DFT results

At the r2SCAN+rVV10 level, C12H14Cl2N2O2 (space group C2/c, No. 15) shows a density of states effective mass for electrons of 3.9 m0, an effective conduction band density of states (300 K) of 2e+20 cm^-3, a spacing of the two lowest CBs of 0.00 eV, an effective mass of a hole (m*h) of 5.0 m0, a DOS effective mass m*_DOS (holes) of 6.1 m0 and an effective valence band density of states (300 K) of 3.8e+20 cm^-3.
At the r2SCAN level, RbLi3Zn4F12 (space group Im-3) shows a density of states effective mass for electrons of 0.53 m0, an effective conduction band density of states (300 K) of 9.7e+18 cm^-3, a spacing of the two lowest CBs of 3.88 eV, an effective mass of a hole (m*h) of 2.2 m0, a DOS effective mass m*_DOS (holes) of 7.0 m0 and an effective valence band density of states (300 K) of 4.6e+20 cm^-3.
At the r2SCAN level, TmWO4Br (space group P-1) shows a density of states effective mass for electrons of 1.7 m0, an effective conduction band density of states (300 K) of 5.5e+19 cm^-3, a spacing of the two lowest CBs of 0.14 eV, an effective mass of a hole (m*h) of 1.1 m0, a DOS effective mass m*_DOS (holes) of 5.8 m0 and an effective valence band density of states (300 K) of 3.5e+20 cm^-3.
At the r2SCAN+rVV10 level, K2ReBr4F2 (space group C2/m, No. 12) shows a density of states effective mass for electrons of 9.3 m0, an effective conduction band density of states (300 K) of 7.1e+20 cm^-3, a spacing of the two lowest conduction bands in the spin channel of the CBM of 0.60 eV, an effective mass of a hole (m*h) of 3.5 m0, a DOS effective mass m*_DOS (holes) of 4.2 m0 and an effective valence band density of states (300 K) of 2.1e+20 cm^-3.
At the r2SCAN+U level, Ca2AlCrO5 (space group Ima2, No. 46) shows a density of states effective mass for electrons of 0.96 m0, an effective conduction band density of states (300 K) of 2.4e+19 cm^-3, a spacing of the two lowest conduction bands in the spin channel of the CBM of 0.23 eV, an effective mass of a hole (m*h) of 3.1 m0, a DOS effective mass m*_DOS (holes) of 5.5 m0 and an effective valence band density of states (300 K) of 3.2e+20 cm^-3.
At the r2SCAN+rVV10 level, Ca2PbSnTe4 (space group P4/mmm, No. 123) shows a density of states effective mass for electrons of 0.36 m0, an effective conduction band density of states (300 K) of 5.5e+18 cm^-3, a spacing of the two lowest CBs of 0.04 eV, an effective mass of a hole (m*h) of 0.097 m0, a DOS effective mass m*_DOS (holes) of 0.15 m0 and an effective valence band density of states (300 K) of 1.5e+18 cm^-3.
According to r2SCAN, Sr3MgSiN4 (space group Pnna, No. 52) has a density of states effective mass for electrons of 0.41 m0, an effective conduction band density of states (300 K) of 6.6e+18 cm^-3, a spacing of the two lowest CBs of 0.48 eV, an effective mass of a hole (m*h) of 2.5 m0, a DOS effective mass m*_DOS (holes) of 5.4 m0 and an effective valence band density of states (300 K) of 3.2e+20 cm^-3.
At the r2SCAN+rVV10 level, Ca3BN2I3 (space group R32, No. 155) shows a density of states effective mass for electrons of 0.59 m0, an effective conduction band density of states (300 K) of 1.1e+19 cm^-3, a spacing of the two lowest CBs of 0.02 eV, an effective mass of a hole (m*h) of 8.5 m0, a DOS effective mass m*_DOS (holes) of 7.4 m0 and an effective valence band density of states (300 K) of 5e+20 cm^-3.
According to r2SCAN+rVV10, C10H9NO2Se (space group P-1, No. 2) has a density of states effective mass for electrons of 10 m0, an effective conduction band density of states (300 K) of 8.4e+20 cm^-3, a spacing of the two lowest CBs of 0.13 eV, an effective mass of a hole (m*h) of 4.9 m0, a DOS effective mass m*_DOS (holes) of 4.8 m0 and an effective valence band density of states (300 K) of 2.7e+20 cm^-3.
At the r2SCAN level, SrAg2SiS4 (space group I222, No. 23) shows a density of states effective mass for electrons of 0.31 m0, an effective conduction band density of states (300 K) of 4.3e+18 cm^-3, a spacing of the two lowest CBs of 1.33 eV, an effective mass of a hole (m*h) of 0.45 m0, a DOS effective mass m*_DOS (holes) of 0.46 m0 and an effective valence band density of states (300 K) of 7.8e+18 cm^-3.
According to r2SCAN+rVV10, YOAt (space group P4/nmm, No. 129) has a density of states effective mass for electrons of 4.7 m0, an effective conduction band density of states (300 K) of 2.6e+20 cm^-3, a spacing of the two lowest CBs of 0.00 eV, an effective mass of a hole (m*h) of 0.55 m0, a DOS effective mass m*_DOS (holes) of 3.2 m0 and an effective valence band density of states (300 K) of 1.4e+20 cm^-3.
At the r2SCAN level, LiInSi (space group F-43m) shows a density of states effective mass for electrons of 0.80 m0, an effective conduction band density of states (300 K) of 1.8e+19 cm^-3, a spacing of the two lowest CBs of 0.43 eV, an effective mass of a hole (m*h) of 0.17 m0, a DOS effective mass m*_DOS (holes) of 0.70 m0 and an effective valence band density of states (300 K) of 1.5e+19 cm^-3.
According to r2SCAN, Sm3Tb(PO4)4 (space group Cm, No. 8) has a density of states effective mass for electrons of 4.8 m0, an effective conduction band density of states (300 K) of 2.6e+20 cm^-3, a spacing of the two lowest CBs of 0.11 eV, an effective mass of a hole (m*h) of 3.5 m0, a DOS effective mass m*_DOS (holes) of 4.6 m0 and an effective valence band density of states (300 K) of 2.5e+20 cm^-3.
According to r2SCAN+rVV10, C8H6EuNO8 (space group P-1, No. 2) has a density of states effective mass for electrons of 7.2 m0, an effective conduction band density of states (300 K) of 4.9e+20 cm^-3, a spacing of the two lowest conduction bands in the spin channel of the CBM of 0.00 eV, an energy offset to the CBM of the other spin channel of 2.67 eV, an effective mass of a hole (m*h) of 6.9 m0 and a DOS effective mass m*_DOS (holes) of 5.9 m0.
According to r2SCAN+U, cubic perovskite RbUO3 has a density of states effective mass for electrons of 4.2 m0, an effective conduction band density of states (300 K) of 2.2e+20 cm^-3, a spacing of the two lowest conduction bands in the spin channel of the CBM of 0.00 eV and a separation of the two highest valence bands in the VBM spin channel of 0.85 eV.
According to r2SCAN+U+rVV10, C14H18Co2N2O14 (space group P-1) has a density of states effective mass for electrons of 18 m0, an effective conduction band density of states (300 K) of 1.8e+21 cm^-3, a spacing of the two lowest conduction bands in the spin channel of the CBM of 0.39 eV, an effective mass of a hole (m*h) of 22 m0, a hole mass mh along the layers of 17 m0 and a DOS effective mass m*_DOS (holes) of 9.9 m0.
At the r2SCAN level, CuNiFe2Cr8S16 (space group R3m, No. 160) shows a density of states effective mass for electrons of 3.6 m0, an effective conduction band density of states (300 K) of 1.7e+20 cm^-3, a spacing of the two lowest conduction bands in the spin channel of the CBM of 0.00 eV, an energy offset to the CBM of the other spin channel of 0.66 eV, an effective mass of a hole (m*h) of 8.0 m0 and a DOS effective mass m*_DOS (holes) of 7.1 m0.
According to r2SCAN, thortveitite-type indium digermanate has a density of states effective mass for electrons of 0.27 m0, an effective conduction band density of states (300 K) of 3.5e+18 cm^-3, a spacing of the two lowest CBs of 4.44 eV, an effective mass of a hole (m*h) of 3.2 m0, a DOS effective mass m*_DOS (holes) of 5.1 m0 and an effective valence band density of states (300 K) of 2.9e+20 cm^-3.
At the r2SCAN+rVV10 level, CsAgCl4 (space group C2/c, No. 15) shows a density of states effective mass for electrons of 7.3 m0, an effective conduction band density of states (300 K) of 4.9e+20 cm^-3, a spacing of the two lowest CBs of 0.03 eV, an effective mass of a hole (m*h) of 6.0 m0, a DOS effective mass m*_DOS (holes) of 8.1 m0 and an effective valence band density of states (300 K) of 5.8e+20 cm^-3.
According to r2SCAN+rVV10, RbNbS3 (space group Cmc21, No. 36) has a density of states effective mass for electrons of 1.2 m0, an effective conduction band density of states (300 K) of 3.3e+19 cm^-3, a spacing of the two lowest CBs of 0.79 eV, an effective mass of a hole (m*h) of 1.6 m0, a DOS effective mass m*_DOS (holes) of 1.8 m0 and an effective valence band density of states (300 K) of 6e+19 cm^-3.
At the r2SCAN+rVV10 level, C8H8Cl2N2 (space group P21/c, No. 14) shows a density of states effective mass for electrons of 6.1 m0, an effective conduction band density of states (300 K) of 3.8e+20 cm^-3, a spacing of the two lowest CBs of 0.00 eV, an effective mass of a hole (m*h) of 11 m0, a DOS effective mass m*_DOS (holes) of 14 m0 and an effective valence band density of states (300 K) of 1.3e+21 cm^-3.
According to r2SCAN+U, Ti3V2O9 (space group C2/c, No. 15) has a density of states effective mass for electrons of 6.2 m0, an effective conduction band density of states (300 K) of 3.8e+20 cm^-3, a spacing of the two lowest conduction bands in the spin channel of the CBM of 0.19 eV, an effective mass of a hole (m*h) of 11 m0, a DOS effective mass m*_DOS (holes) of 10 m0 and an effective valence band density of states (300 K) of 8.1e+20 cm^-3.
At the r2SCAN+rVV10 level, C12H13BF2O4 (space group P-1) shows a density of states effective mass for electrons of 13 m0, an effective conduction band density of states (300 K) of 1.2e+21 cm^-3, a spacing of the two lowest CBs of 0.02 eV, an effective mass of a hole (m*h) of 24 m0, a DOS effective mass m*_DOS (holes) of 13 m0 and an effective valence band density of states (300 K) of 1.2e+21 cm^-3.
At the r2SCAN+rVV10 level, C4H14Cl4N2Pd (space group P21/c, No. 14) shows a density of states effective mass for electrons of 7.4 m0, an effective conduction band density of states (300 K) of 5e+20 cm^-3, a spacing of the two lowest CBs of 0.00 eV, an effective mass of a hole (m*h) of 2.1 m0, a DOS effective mass m*_DOS (holes) of 10 m0 and an effective valence band density of states (300 K) of 8.1e+20 cm^-3.